We ran r2SCAN on r2SCAN+rVV10 geometries on a surface As atom (bonded to 3 Ga, and to Ti of the adsorbate; 0.4 Å below the adsorbate-free surface's top heavy atom) beside intact adsorbed TiCl4 on clean (110) surface of GaAs (coverage 0.74 per nm²) and found that its As Bader charge (ground state) is -0.83 e and its final-state partial charge on As from Bader analysis, including the charge of the core hole is -0.83 e.
When cleavage through a sheet of As on Cu sites in the (100) plane of Cu in Fm-3m (3.92 As per nm² or 1 per 4 primitive cells of the plane, neutral cell, cut between atomic planes 1.79 Å apart, with As in the crystal before cleaving) is calculated with DFT (r2SCAN), the QTAIM atomic charge q(As) is -0.34 e, the d_min(As-Cu) is 2.527 Å and the dilation normal to the plane of the sheet is 0.19 Å.